Relaxed structures from a DFT study of Si on Al's site near the interface of amorphous Al2O3 on amorphous SiO2

They can include metastable forms and reference structures, such as a clean host or a free molecule. Learned potentials proposed many of the starting structures, and made any amorphous part.

A periodic cell (Al51O148Si36, charge -1), relaxed in r2SCAN:
235
Lattice="11 0 0 0 11 0 0 0 24.3453" pbc="T T T"
Al 5.353 1.063 0.107
Al 2.628 2.998 0.096
O 3.784 9.042 0.067
O 3.224 6.165 0.169
Si 7.046 7.539 0.176
Si 8.929 5.384 0.34
O 1.08 2.282 0.47
Al 6.089 4.817 0.466
O 4.09 2.194 0.627
O 2.379 10.982 0.656
Al 0.669 0.612 0.977
Al 10.642 3.103 1.062
O 7.733 4.482 1.106
O 6.004 6.545 1.064
O 7.859 8.491 1.137
Al 0.05 7.374 1.212
O 1.451 8.571 1.166
O 9.851 1.556 1.395
Al 3.731 10.197 1.491
O 5.29 0.029 1.574
O 2.764 4.049 1.601
Si 2.621 5.707 1.597
O 9.529 6.242 1.592
O 5.508 4.025 1.913
O 1.104 6.082 1.872
Al 4.138 3.043 2.388
Al 8.609 1.248 2.616
O 10.571 8.389 2.609
O 10.961 3.812 2.68
Al 7.446 9.028 2.748
O 0.607 10.937 2.652
O 3.613 6.242 2.848
Al 5.389 6.763 2.762
Al 1.212 9.218 2.83
O 7.616 10.809 2.785
Al 7.046 4.104 2.912
Al 9.997 5.266 2.937
O 7.131 2.236 3.017
O 5.819 8.396 3.046
Al 5.993 0.722 3.126
O 3.061 9.774 3.064
O 4.353 1.527 3.411
O 8.603 4.473 3.708
O 6.208 5.59 3.845
O 3.859 3.724 4.043
Al 0.344 0.887 4.077
O 9.634 1.436 4.067
O 8.429 8.391 4.076
O 1.62 2.121 4.194
Al 1.007 3.815 4.191
Al 10.227 7.968 4.308
O 10.27 6.194 4.356
Al 3.099 5.271 4.462
O 0.987 8.603 4.525
Al 3.906 10.244 4.551
O 5.626 10.727 4.621
Al 3.374 2.209 4.914
Al 9.053 5.217 5.382
Al 9.326 2.355 5.531
O 10.791 3.406 5.513
O 3.072 0.486 5.573
Al 6.069 5.981 5.644
O 3.545 8.848 5.589
O 0.255 10.913 5.561
O 4.198 5.786 5.738
Al 7.819 8.21 5.736
O 7.874 6.394 5.865
Al 1.873 8.377 5.999
O 8.334 3.665 6.109
O 7.979 10.024 6.135
Al 6.497 0.009 6.17
O 6.034 7.74 6.187
O 9.827 8.331 6.222
O 6.54 1.678 6.479
Al 9.703 10.371 6.504
Al 1.668 0.203 6.604
O 3.399 3.03 6.599
O 1.81 6.822 6.582
O 9.48 1.211 6.813
O 10.156 5.536 6.793
O 5.964 4.613 6.897
Al 4.671 8.574 6.886
Al 6.975 3.2 7.102
Al 10.917 4.049 7.163
Al 4.209 4.626 7.189
O 5.587 10.033 7.268
O 1.703 9.611 7.39
Al 9.857 7.035 7.641
O 1.265 1.492 7.728
O 1.499 4.301 7.78
Al 1.806 6.024 8.096
Al 2.489 2.852 8.25
O 10.109 10.468 8.254
Al 10.503 1.314 8.366
O 10.068 3.122 8.421
O 3.571 5.863 8.414
O 8.736 8.13 8.583
O 3.982 8.798 8.555
O 0.294 6.93 8.687
O 8.521 5.656 8.753
O 7.241 3.259 8.912
O 4.203 3.543 8.92
Al 2.407 9.427 9.024
Al 5.675 9.636 9.002
Al 8.854 4.044 9.346
Al 8.9 9.723 9.285
Al 7.683 7.005 9.412
O 7.29 10.409 9.366
O 5.026 0.154 9.735
O 6.176 7.939 9.651
Al 5.738 3.627 9.814
O 1.882 2.768 9.958
O 2.399 10.893 10.006
O 10.803 1.064 10.215
Al 3.711 5.378 10.177
O 1.761 5.522 10.192
O 1.884 8.248 10.332
O 5.571 5.269 10.427
Al 0.634 6.929 10.396
Al 6.634 0.673 10.533
Al 1.549 1.278 10.833
O 8.253 1.282 10.947
O 9.668 4.203 10.897
O 9.47 9.916 10.9
O 5.858 2.43 11.135
Al 3.987 10.869 11.121
Si 9.609 0.465 11.241
O 7.753 6.786 11.163
O 3.991 6.904 11.162
Al 5.838 6.991 11.234
Al 1.487 3.991 11.273
O 10.312 7.349 11.351
Si 2.924 8.031 11.639
O 3.28 4.177 11.711
O 3.661 9.375 11.925
O 5.776 10.946 11.969
O 3.051 1.029 12.087
O 0.905 2.422 12.214
Si 8.996 7.124 12.205
O 7.514 4.023 12.289
Si 9.093 4.339 12.405
Si 6.369 2.988 12.627
O 0.847 5.024 12.57
O 10.14 0.685 12.755
O 1.972 7.415 12.774
O 5.963 7.803 12.792
O 9.176 5.789 13.096
O 8.526 8.322 13.172
Si 10.745 2.078 13.333
Si 3.644 4.048 13.311
O 9.685 3.258 13.421
O 5.244 3.881 13.38
Si 6.036 0.273 13.53
O 6.801 1.718 13.544
Si 1.589 6.029 13.562
Si 3.182 1.135 13.721
Si 7.026 8.446 13.805
O 3.042 2.717 14.042
O 2.999 5.333 14.065
O 4.593 0.533 14.214
O 6.811 10.036 14.177
O 2.059 0.235 14.445
O 0.628 6.472 14.758
O 0.14 1.842 14.876
O 7.023 7.674 15.221
Si 1.002 0.685 15.592
O 0.107 10.463 16.105
Si 10.939 6.55 16.198
O 9.735 5.475 16.374
O 10.343 8.031 16.48
O 1.816 1.304 16.824
Si 6.831 7.816 16.806
O 5.358 7.25 17.151
O 7.064 9.404 17.195
O 1.084 6.25 17.282
Si 10.648 9.415 17.252
O 8.126 1.192 17.618
O 7.763 6.733 17.565
Si 8.779 5.489 17.691
O 1.611 3.715 17.759
O 8.095 3.998 17.835
O 3.142 8.268 17.78
Si 7.888 10.573 18.016
O 9.378 9.972 18.064
Si 1.812 2.177 18.166
O 3.394 5.652 18.221
Si 4.178 7.088 18.21
Si 1.828 5.233 18.271
O 0.757 9.2 18.39
Si 8.007 2.547 18.583
O 3.228 2.001 18.927
O 9.701 5.908 18.949
Si 2.251 9.003 18.907
O 0.686 1.566 19.188
O 2.902 10.434 19.213
O 6.581 2.299 19.336
O 7.075 10.686 19.412
O 1.13 5.32 19.736
O 4.718 7.305 19.734
O 9.124 2.607 19.779
Si 3.333 0.77 19.984
Si 6.373 0.925 20.197
Si 10.659 5.807 20.245
O 2.319 8.048 20.209
O 4.827 0.66 20.477
Si 0.703 1.278 20.8
Si 3.688 7.6 20.972
O 10.806 7.134 21.109
O 2.271 1.043 21.198
Si 9.62 3.207 21.222
O 9.887 4.774 21.205
O 10.814 0.021 21.278
O 7.046 1.009 21.619
O 0.057 2.537 21.567
O 4.244 8.858 21.806
O 3.499 6.291 21.881
O 8.533 2.942 22.38
Si 10.954 7.888 22.53
O 9.751 9.014 22.491
O 1.399 8.607 22.664
Si 10.162 10.543 22.703
Si 7.827 1.575 22.888
O 2.715 4.023 23.073
O 8.951 0.465 23.2
Si 3.67 5.317 23.157
Si 4.888 9.301 23.213
O 5.128 10.874 23.225
O 5.203 4.834 23.357
O 6.182 8.345 23.433
O 7.963 6.361 23.786
O 10.699 7.017 23.857
O 0.243 10.608 23.928
O 6.865 1.862 24.138
Al 1.9 9.465 24.081
O 10.014 4.274 24.305

A periodic cell (Al51O148Si36, net moment 1 μB), relaxed in r2SCAN:
235
Lattice="11 0 0 0 11 0 0 0 24.3453" pbc="T T T"
O 9.903 4.302 0.037
Al 2.558 3.082 0.093
O 3.756 9.072 0.103
Al 5.298 1.169 0.182
Si 6.964 7.612 0.239
O 3.083 6.291 0.254
O 1.041 2.296 0.447
Si 8.829 5.428 0.41
Al 5.951 4.922 0.584
O 4.024 2.317 0.701
O 2.33 10.995 0.668
Al 0.621 0.619 0.956
Al 10.592 3.092 1.042
O 5.898 6.65 1.149
O 7.604 4.548 1.151
Al 10.943 7.434 1.212
O 1.424 8.534 1.171
O 7.753 8.559 1.223
O 9.814 1.553 1.386
Al 3.69 10.242 1.498
O 2.671 4.165 1.591
O 9.474 6.278 1.638
O 5.163 0.198 1.702
Si 2.51 5.814 1.681
O 0.963 6.117 2.009
O 5.394 4.178 2.088
Al 3.989 3.213 2.435
Al 8.569 1.268 2.604
O 10.509 8.457 2.609
O 0.543 10.89 2.604
O 0.051 3.754 2.655
Al 7.345 9.092 2.831
Al 1.19 9.209 2.808
O 7.528 10.873 2.829
Al 7.096 4.183 2.938
Al 10.219 5.315 2.899
Al 5.324 6.807 2.87
O 7.145 2.323 3.016
O 3.483 6.332 2.982
O 3.034 9.796 3.073
Al 5.958 0.883 3.2
O 5.71 8.459 3.182
O 4.454 1.931 3.602
O 8.72 4.501 3.65
O 6.277 5.654 3.891
Al 0.263 0.733 4.072
O 9.602 1.372 4.06
Al 1.106 3.578 4.095
O 2.971 3.855 4.101
O 8.371 8.404 4.101
O 1.581 1.872 4.203
O 10.303 6.25 4.346
Al 10.179 8.001 4.293
O 1.003 8.556 4.491
Al 3.942 10.105 4.559
O 5.571 10.821 4.634
Al 2.866 5.611 4.738
Al 3.281 2.124 4.983
Al 9.123 5.222 5.313
Al 9.376 2.319 5.511
O 10.893 3.313 5.464
O 3.078 0.359 5.575
O 3.583 8.703 5.583
O 0.221 10.793 5.566
O 4.309 5.619 5.713
Al 6.151 5.943 5.695
Al 7.844 8.193 5.782
O 7.957 6.374 5.925
Al 1.881 8.289 5.949
O 8.417 3.659 6.068
Al 6.495 0.014 6.181
O 1.97 6.577 6.21
O 6.073 7.684 6.247
O 9.828 8.312 6.208
O 7.963 10.007 6.161
O 6.618 1.673 6.502
Al 9.688 10.332 6.524
Al 1.655 0.086 6.586
O 3.486 2.921 6.608
O 10.26 5.483 6.73
O 9.517 1.187 6.809
O 6.065 4.584 6.944
Al 4.704 8.526 6.917
Al 7.094 3.182 7.112
Al 10.961 3.97 7.104
Al 4.308 4.52 7.204
O 5.574 10.015 7.249
O 1.718 9.464 7.358
Al 9.832 6.939 7.618
O 1.304 1.407 7.693
O 1.567 4.221 7.674
Al 1.859 5.945 7.909
Al 2.531 2.77 8.235
O 3.588 5.846 8.324
O 10.141 10.433 8.254
Al 10.543 1.27 8.364
O 10.134 3.09 8.396
O 0.441 6.948 8.487
O 8.771 8.107 8.559
O 4.001 8.757 8.557
O 8.672 5.669 8.727
O 7.333 3.277 8.917
O 4.253 3.538 8.894
Al 2.426 9.382 9.025
Al 5.708 9.622 8.994
Al 8.949 4.031 9.339
Al 8.931 9.69 9.29
O 7.322 10.389 9.34
Al 7.721 6.978 9.392
O 6.214 7.919 9.616
O 5.055 0.139 9.708
Al 5.801 3.625 9.796
O 1.919 2.724 9.923
O 2.425 10.865 9.969
Al 3.722 5.354 10.124
O 1.768 5.464 10.114
O 10.839 1.029 10.203
Al 0.669 6.884 10.255
O 1.889 8.211 10.314
O 5.597 5.271 10.361
Al 6.668 0.656 10.514
Al 1.585 1.245 10.828
O 8.293 1.252 10.926
O 9.77 4.169 10.875
O 9.5 9.885 10.9
O 5.903 2.412 11.094
O 7.766 6.729 11.13
O 3.998 6.87 11.122
Al 4.026 10.842 11.103
Si 9.645 0.436 11.237
Al 1.51 3.967 11.244
Al 5.853 6.973 11.206
O 10.305 7.272 11.18
Si 2.935 7.995 11.624
O 3.314 4.158 11.655
O 3.696 9.334 11.867
O 5.804 10.932 11.939
O 3.071 0.981 12.072
Si 9.037 7.086 12.137
O 0.943 2.403 12.187
O 7.582 3.993 12.21
Si 9.161 4.31 12.373
O 0.897 5.01 12.541
Si 6.425 2.977 12.585
O 10.188 0.661 12.744
O 2 7.407 12.781
O 6 7.79 12.756
O 9.248 5.768 13.042
O 8.568 8.269 13.123
Si 10.792 2.057 13.319
O 5.303 3.894 13.307
Si 3.697 4.039 13.257
O 9.722 3.23 13.4
Si 6.086 0.257 13.501
O 6.843 1.709 13.504
Si 1.629 6.005 13.551
Si 3.231 1.115 13.708
Si 7.071 8.423 13.773
O 3.115 2.704 13.991
O 3.056 5.318 14.017
O 6.887 10.025 14.118
O 4.644 0.506 14.187
O 2.116 0.236 14.463
O 0.674 6.415 14.761
O 0.196 1.843 14.857
O 7.024 7.689 15.209
Si 1.043 0.689 15.598
O 0.134 10.466 16.083
Si 10.966 6.54 16.193
O 9.763 5.464 16.378
O 10.366 8.029 16.428
O 1.827 1.321 16.84
Si 6.84 7.825 16.802
O 5.378 7.253 17.19
O 7.055 9.414 17.2
Si 10.655 9.411 17.215
O 1.098 6.274 17.301
O 7.792 6.743 17.538
O 8.122 1.198 17.62
Si 8.791 5.488 17.685
O 1.616 3.738 17.765
O 8.098 4 17.837
O 3.156 8.282 17.794
O 9.382 9.971 18.02
Si 7.894 10.578 18.017
Si 1.813 2.202 18.178
Si 4.19 7.108 18.244
Si 1.837 5.252 18.29
O 3.404 5.673 18.262
O 0.748 9.191 18.364
Si 8 2.55 18.587
Si 2.24 9.028 18.891
O 3.224 2.036 18.952
O 9.699 5.901 18.955
O 0.68 1.594 19.197
O 2.869 10.472 19.177
O 6.575 2.297 19.344
O 7.116 10.696 19.438
O 9.109 2.604 19.795
O 1.131 5.33 19.755
O 4.701 7.348 19.779
Si 3.324 0.781 19.979
Si 6.367 0.923 20.202
O 2.299 8.114 20.225
Si 10.652 5.8 20.253
O 4.82 0.627 20.455
Si 0.694 1.284 20.805
Si 3.662 7.685 20.998
O 10.79 7.128 21.12
O 2.262 1.04 21.203
Si 9.604 3.203 21.235
O 9.882 4.769 21.219
O 10.795 0.028 21.278
O 0.042 2.532 21.591
O 6.974 1.031 21.658
O 4.214 8.957 21.827
O 3.457 6.414 21.961
O 8.52 2.937 22.399
Si 10.923 7.891 22.531
O 9.72 9.017 22.483
O 1.372 8.598 22.683
Si 10.126 10.548 22.691
Si 7.789 1.584 22.909
O 2.597 4.154 23.111
O 8.911 0.46 23.203
Si 3.555 5.442 23.234
Si 4.846 9.376 23.244
O 5.054 10.953 23.332
O 5.067 4.918 23.486
O 6.141 8.423 23.472
O 7.879 6.429 23.867
O 10.649 7.034 23.871
O 0.205 10.599 23.927
Al 1.863 9.464 24.091
O 6.846 1.882 24.183

A periodic cell (Al51O148Si36, charge +1), relaxed in r2SCAN:
235
Lattice="11 0 0 0 11 0 0 0 24.3453" pbc="T T T"
Al 5.345 1.152 0.124
Al 2.512 3.071 0.065
O 3.769 9.082 0.113
Si 6.991 7.648 0.228
Si 8.897 5.471 0.348
O 3.158 6.229 0.354
O 1.016 2.286 0.454
O 4.04 2.312 0.539
Al 6.054 4.986 0.498
O 2.322 -0.001 0.681
Al 0.603 0.6 0.955
Al 10.543 3.078 0.991
O 7.679 4.571 1.12
O 5.939 6.679 1.148
Al 0.002 7.391 1.221
O 1.445 8.518 1.173
O 7.778 8.601 1.208
O 9.788 1.538 1.373
Al 3.689 10.259 1.498
O 9.49 6.296 1.623
O 5.116 0.302 1.725
O 2.707 4.074 1.696
Si 2.553 5.743 1.763
O 5.458 4.19 1.972
O 1.008 6.072 2.048
Al 4.143 3.113 2.16
Al 8.548 1.269 2.595
O 10.945 3.753 2.617
O 10.548 8.399 2.626
O 0.511 10.855 2.599
Al 7.374 9.092 2.831
Al 1.202 9.189 2.81
Al 7.096 4.211 2.9
Al 10.127 5.308 2.891
Al 5.349 6.828 2.862
O 7.5 10.882 2.852
O 7.121 2.34 3.009
O 3.503 6.338 3.055
O 3.036 9.806 3.075
Al 5.952 0.916 3.218
O 5.734 8.479 3.186
O 4.349 2.144 3.613
O 8.681 4.525 3.67
O 6.263 5.646 3.87
Al 0.229 0.684 4.071
O 9.58 1.369 4.061
O 1.545 1.859 4.142
Al 0.871 3.462 4.075
O 8.403 8.367 4.083
Al 10.212 7.951 4.307
O 2.319 4.272 4.445
O 10.382 6.178 4.358
O 1.032 8.534 4.501
Al 3.907 10.121 4.577
O 5.507 10.902 4.636
Al 2.921 5.828 4.839
Al 3.182 2.155 4.996
Al 9.142 5.189 5.345
Al 9.278 2.269 5.544
O 10.792 3.294 5.47
O 3.026 0.382 5.561
O 3.578 8.706 5.596
O 0.215 10.77 5.57
O 4.36 5.655 5.738
Al 6.184 5.938 5.691
Al 7.865 8.181 5.769
O 7.978 6.365 5.909
Al 1.864 8.327 5.996
O 8.403 3.665 6.093
O 7.969 9.996 6.12
Al 6.506 0.011 6.165
O 1.963 6.603 6.217
O 6.096 7.69 6.229
O 9.841 8.29 6.205
O 6.719 1.67 6.432
Al 9.686 10.305 6.543
Al 1.632 0.095 6.609
O 3.494 2.932 6.58
O 9.518 1.153 6.829
O 10.275 5.468 6.752
O 6.071 4.58 6.942
Al 4.727 8.523 6.918
Al 7.085 3.18 7.131
Al 10.947 3.937 7.122
Al 4.318 4.52 7.209
O 5.582 10.025 7.236
O 1.717 9.485 7.383
Al 9.827 6.919 7.645
O 1.289 1.429 7.686
O 1.559 4.209 7.66
Al 1.844 5.923 7.957
Al 2.539 2.776 8.239
O 3.586 5.834 8.321
O 10.152 10.409 8.267
Al 10.536 1.256 8.39
O 10.112 3.07 8.408
O 0.441 6.964 8.491
O 4.008 8.763 8.544
O 8.763 8.103 8.555
O 8.664 5.663 8.729
O 7.319 3.27 8.925
O 4.263 3.505 8.861
Al 2.444 9.396 9.047
Al 5.719 9.632 8.994
Al 8.937 9.678 9.311
O 7.335 10.394 9.331
Al 8.937 4.023 9.358
Al 7.712 6.975 9.396
O 6.21 7.927 9.611
O 5.071 0.151 9.699
Al 5.785 3.623 9.805
O 1.913 2.736 9.918
O 2.443 10.892 9.957
Al 3.717 5.381 10.14
O 1.765 5.48 10.076
O 10.853 1.02 10.212
O 5.583 5.278 10.349
Al 0.665 6.903 10.27
O 1.89 8.226 10.322
Al 6.683 0.666 10.514
Al 1.596 1.259 10.839
O 8.308 1.267 10.91
O 9.784 4.178 10.877
O 9.496 9.891 10.92
O 5.901 2.415 11.098
O 7.753 6.733 11.133
O 3.995 6.89 11.127
Al 4.047 10.869 11.103
Si 9.651 0.444 11.249
Al 1.5 3.98 11.236
Al 5.851 6.988 11.215
O 10.283 7.289 11.166
O 3.309 4.179 11.639
Si 2.938 8.02 11.636
O 3.706 9.358 11.853
O 5.817 10.943 11.937
O 3.078 1.002 12.063
Si 9.026 7.098 12.141
O 0.944 2.424 12.189
O 7.592 3.994 12.192
Si 9.167 4.32 12.375
O 0.898 5.06 12.501
Si 6.43 2.988 12.586
O 10.189 0.679 12.752
O 2 7.441 12.791
O 5.991 7.803 12.761
O 9.247 5.779 13.039
O 8.557 8.277 13.126
Si 3.699 4.056 13.246
Si 10.798 2.073 13.33
O 5.306 3.916 13.289
O 9.732 3.25 13.408
Si 6.091 0.269 13.503
O 6.848 1.721 13.504
Si 1.628 6.027 13.543
Si 3.234 1.131 13.704
Si 7.062 8.431 13.786
O 3.119 2.722 13.979
O 3.052 5.334 13.998
O 6.884 10.034 14.124
O 4.646 0.521 14.178
O 2.114 0.247 14.442
O 0.666 6.412 14.752
O 0.205 1.854 14.864
O 7.012 7.692 15.217
Si 1.048 0.685 15.591
O 0.138 10.46 16.064
Si 10.968 6.53 16.19
O 9.766 5.455 16.374
O 10.374 8.02 16.428
O 1.845 1.299 16.833
Si 6.843 7.819 16.814
O 5.389 7.239 17.217
O 7.054 9.408 17.213
Si 10.66 9.409 17.203
O 1.106 6.251 17.288
O 7.806 6.74 17.539
O 8.117 1.191 17.613
Si 8.797 5.479 17.683
O 1.607 3.713 17.766
O 8.104 3.992 17.838
O 3.152 8.244 17.803
O 9.39 9.97 18.01
Si 7.901 10.573 18.017
Si 1.82 2.177 18.173
O 3.414 5.637 18.25
Si 1.845 5.228 18.277
Si 4.19 7.076 18.254
O 0.756 9.198 18.352
Si 8.004 2.541 18.58
Si 2.242 9.015 18.884
O 3.229 2.021 18.954
O 9.708 5.882 18.956
O 0.689 1.554 19.188
O 2.898 10.45 19.162
O 6.583 2.294 19.348
O 7.142 10.694 19.451
O 1.151 5.325 19.748
O 9.118 2.579 19.788
O 4.672 7.307 19.804
Si 3.339 0.759 19.97
Si 6.379 0.918 20.201
Si 10.668 5.777 20.243
O 2.277 8.12 20.235
O 4.833 0.615 20.458
Si 0.706 1.236 20.79
Si 3.634 7.68 21.006
O 10.789 7.096 21.13
O 2.274 1.001 21.199
Si 9.629 3.172 21.221
O 9.919 4.735 21.215
O 10.816 10.97 21.265
O 0.053 2.476 21.59
O 6.969 1.037 21.668
O 4.196 8.958 21.826
O 3.424 6.45 22.023
O 8.554 2.92 22.404
Si 10.921 7.845 22.541
O 9.725 8.975 22.514
O 1.369 8.545 22.719
Si 10.14 10.51 22.676
Si 7.822 1.566 22.897
O 2.569 4.198 23.15
O 8.931 0.43 23.184
Si 4.846 9.36 23.23
Si 3.57 5.455 23.266
O 5.08 10.929 23.322
O 5.09 4.93 23.453
O 6.148 8.422 23.456
O 7.876 6.444 23.846
O 10.636 6.974 23.886
O 0.22 10.58 23.919
Al 1.862 9.46 24.092
O 6.9 1.855 24.197
O 9.947 4.323 24.326

A periodic cell (Al51O148Si36, charge -1), relaxed in r2SCAN:
235
Lattice="11 0 0 0 11 0 0 0 24.3453" pbc="T T T"
Al 5.361 1.081 0.1
Al 2.63 3.013 0.094
O 3.783 9.065 0.059
O 3.251 6.176 0.163
Si 7.046 7.543 0.175
Si 8.939 5.398 0.36
O 1.08 2.311 0.488
Al 6.106 4.819 0.471
O 2.374 0.005 0.643
O 4.087 2.199 0.626
Al 0.663 0.637 0.971
Al 10.649 3.136 1.093
O 7.746 4.496 1.138
O 6.011 6.55 1.069
O 7.866 8.505 1.122
Al 0.058 7.38 1.213
O 1.45 8.589 1.151
O 9.856 1.584 1.41
Al 3.733 10.229 1.473
O 5.301 0.046 1.568
O 2.773 4.064 1.598
Si 2.636 5.722 1.586
O 9.534 6.252 1.62
O 5.51 4.022 1.909
O 1.125 6.103 1.858
Al 4.135 3.047 2.385
Al 8.613 1.272 2.63
O 10.567 8.415 2.592
O 0.615 10.965 2.65
O 10.936 3.854 2.715
Al 7.466 9.043 2.732
O 3.62 6.255 2.845
Al 5.391 6.775 2.762
Al 1.223 9.242 2.807
O 7.629 10.824 2.79
Al 7.028 4.11 2.933
O 7.126 2.245 3.023
Al 9.936 5.28 2.99
O 3.071 9.795 3.043
Al 5.992 0.732 3.128
O 5.852 8.397 3.054
O 4.34 1.529 3.411
O 8.565 4.485 3.77
O 6.174 5.586 3.849
O 3.859 3.73 4.041
Al 0.342 0.912 4.077
O 9.638 1.479 4.08
O 8.442 8.402 4.071
O 1.588 2.166 4.233
Al 0.977 3.864 4.239
Al 10.247 7.997 4.29
Al 3.095 5.276 4.447
O 10.249 6.215 4.406
O 1.024 8.598 4.476
Al 3.898 10.263 4.538
O 5.624 10.715 4.607
Al 3.354 2.228 4.916
Al 9.03 5.246 5.457
O 0.273 10.92 5.544
O 3.072 0.504 5.567
Al 9.315 2.388 5.554
O 10.744 3.509 5.564
Al 6.027 5.965 5.646
O 3.526 8.866 5.578
Al 7.704 8.208 5.672
O 4.154 5.791 5.754
O 7.823 6.423 5.845
Al 1.859 8.4 5.979
O 5.967 7.742 6.137
O 7.971 9.981 6.138
O 8.338 3.688 6.183
O 9.978 8.444 6.168
Al 6.502 10.999 6.153
O 6.574 1.677 6.38
Al 9.709 10.373 6.475
Al 1.672 0.216 6.603
O 3.349 3.049 6.602
O 1.689 6.858 6.597
O 9.487 1.198 6.795
O 5.93 4.579 6.878
O 10.062 5.626 6.925
Al 4.645 8.593 6.878
Al 6.951 3.172 7.115
Al 4.186 4.615 7.196
Al 10.816 4.107 7.252
O 5.585 10.034 7.257
O 1.712 9.624 7.391
Al 10.134 7.262 7.526
O 1.25 1.489 7.732
O 1.432 4.327 7.808
Al 1.813 6.038 8.11
O 10.093 10.435 8.236
Al 2.436 2.87 8.253
Al 10.496 1.284 8.365
O 3.562 5.87 8.409
O 10.018 3.071 8.454
O 3.985 8.787 8.55
O 8.831 8.018 8.556
O 0.38 7.014 8.737
O 8.204 5.38 8.844
O 7.144 3.029 8.921
O 4.155 3.546 8.922
Al 2.418 9.432 9.03
Al 5.696 9.6 8.99
Al 8.909 9.644 9.271
O 7.311 10.36 9.343
Al 8.754 3.874 9.434
Al 7.716 6.906 9.353
O 6.214 7.889 9.582
O 5.049 0.128 9.715
Al 5.695 3.586 9.816
O 1.855 2.771 9.966
O 2.428 10.901 10.002
O 10.826 1.016 10.208
Al 3.707 5.374 10.188
O 1.774 5.524 10.217
O 5.549 5.228 10.44
O 1.92 8.279 10.369
Al 6.655 0.669 10.486
Al 0.688 6.952 10.45
Al 1.56 1.271 10.838
O 8.279 1.277 10.889
O 9.693 4.128 10.918
O 9.466 9.883 10.885
O 7.788 6.809 11.132
O 4.022 6.918 11.143
Al 4.018 10.872 11.117
Si 9.616 0.434 11.218
O 5.827 2.409 11.155
Al 5.877 6.968 11.195
Al 1.473 3.984 11.291
O 10.349 7.338 11.386
O 3.271 4.166 11.729
Si 2.971 8.041 11.657
O 5.816 10.939 11.942
O 3.697 9.389 11.954
O 3.065 1.028 12.081
O 0.899 2.399 12.225
Si 9.008 7.111 12.2
O 7.518 3.993 12.258
Si 9.097 4.309 12.412
Si 6.362 2.976 12.628
O 0.847 5.015 12.592
O 10.117 0.667 12.742
O 2.008 7.393 12.769
O 5.989 7.785 12.759
O 9.165 5.766 13.085
O 8.546 8.3 13.182
Si 10.731 2.051 13.333
Si 3.649 4.036 13.324
O 9.676 3.237 13.447
O 5.252 3.877 13.393
Si 6.058 0.26 13.507
O 6.816 1.71 13.54
Si 1.602 6.021 13.572
Si 3.197 1.122 13.715
Si 7.036 8.43 13.787
O 3.055 2.7 14.052
O 3.003 5.317 14.086
O 4.612 0.515 14.189
O 6.825 10.021 14.157
O 2.079 0.219 14.445
O 0.639 6.493 14.757
O 0.135 1.803 14.871
O 7.007 7.665 15.208
Si 1.019 0.668 15.59
O 0.136 10.441 16.115
Si 10.947 6.55 16.197
O 9.745 5.471 16.367
O 10.344 8.024 16.496
O 1.827 1.307 16.816
Si 6.831 7.814 16.792
O 5.358 7.253 17.148
O 7.073 9.401 17.181
O 1.095 6.243 17.276
Si 10.654 9.409 17.263
O 7.765 6.73 17.549
O 8.128 1.192 17.61
Si 8.784 5.49 17.681
O 1.61 3.712 17.771
O 8.101 3.999 17.827
O 3.135 8.259 17.78
Si 7.889 10.573 18.007
O 9.382 9.977 18.063
Si 1.814 2.171 18.163
O 3.401 5.649 18.228
Si 4.181 7.087 18.208
Si 1.833 5.232 18.274
O 0.754 9.194 18.411
Si 8.011 2.548 18.573
O 3.228 1.997 18.929
O 9.702 5.915 18.942
Si 2.253 8.998 18.911
O 0.687 1.549 19.178
O 2.917 10.426 19.207
O 6.584 2.301 19.327
O 7.068 10.687 19.398
O 1.131 5.335 19.737
O 4.728 7.314 19.728
O 9.129 2.609 19.77
Si 3.336 0.764 19.983
Si 6.375 0.928 20.188
Si 10.657 5.817 20.241
O 2.327 8.046 20.216
O 4.83 0.667 20.482
Si 0.701 1.272 20.792
Si 3.702 7.606 20.969
O 10.794 7.142 21.111
O 2.266 1.025 21.194
Si 9.629 3.211 21.21
O 9.89 4.779 21.196
O 10.794 0.03 21.278
O 0.07 2.545 21.55
O 7.06 1.014 21.606
O 4.249 8.87 21.801
O 3.525 6.296 21.88
O 8.549 2.945 22.373
Si 10.943 7.894 22.534
O 9.74 9.022 22.5
O 1.386 8.615 22.664
Si 10.149 10.552 22.707
Si 7.828 1.587 22.879
O 2.732 4.033 23.07
O 8.939 0.469 23.215
Si 3.694 5.322 23.155
Si 4.893 9.312 23.208
O 5.147 10.883 23.223
O 5.225 4.835 23.358
O 6.178 8.343 23.432
O 7.964 6.359 23.798
O 10.685 7.022 23.863
O 0.239 10.63 23.924
O 6.861 1.893 24.121
Al 1.894 9.486 24.069
O 10.02 4.289 24.318
